DFT results

At the r2SCAN level, the (100) surface of Hf6CN5 (C2/m) (13.5 Å film) shows a nearest-neighbor distance averaged over all atoms of 2.208 Å, a vertical distance between the film's topmost and bottommost nuclei of 11.45 Å and a separation of the closest pair of atoms of 2.099 Å. At the PBEsol level, trigonal Sc2InAl3N6(10-10) (P31m) (film thickness 4.9 Å) shows a nearest-neighbor distance averaged over all atoms of 1.900 Å, a vertical distance between the film's topmost and bottommost nuclei of 3.515 Å and a separation of the closest pair of atoms of 1.815 Å. At the PBEsol level, a (110)-oriented surface of strontiofluorite (SrF2) (film thickness 10.2 Å) shows a nearest-neighbor distance averaged over all atoms of 2.435 Å, a vertical distance between the film's topmost and bottommost nuclei of 8.092 Å and a separation of the closest pair of atoms of 2.386 Å. According to PBE, B2 FeAl(110) (film thickness 6.1 Å) has a nearest-neighbor distance averaged over all atoms of 2.486 Å, a vertical distance between the film's topmost and bottommost nuclei of 4.338 Å and a separation of the closest pair of atoms of 2.472 Å. At the r2SCAN level, the (100) surface of CoNiAl2 (P21) (4.6 Å film) shows a nearest-neighbor distance averaged over all atoms of 2.346 Å, a vertical distance between the film's topmost and bottommost nuclei of 2.970 Å and a separation of the closest pair of atoms of 2.311 Å. At the PBE level, tetragonal NbP(110) (I41md) (film thickness 14.2 Å) shows a nearest-neighbor distance averaged over all atoms of 2.500 Å, a vertical distance between the film's topmost and bottommost nuclei of 13.12 Å and a separation of the closest pair of atoms of 2.389 Å. At the PBEsol level, the (100) surface of BaNbMnAs2 (I-4m2) (4.0 Å film) shows a nearest-neighbor distance averaged over all atoms of 2.603 Å, a vertical distance between the film's topmost and bottommost nuclei of 3.309 Å and a separation of the closest pair of atoms of 2.408 Å. According to PBEsol, orthorhombic PdSi(010) (film thickness 6.8 Å) has a nearest-neighbor distance averaged over all atoms of 2.372 Å, a vertical distance between the film's topmost and bottommost nuclei of 4.852 Å and a separation of the closest pair of atoms of 2.348 Å.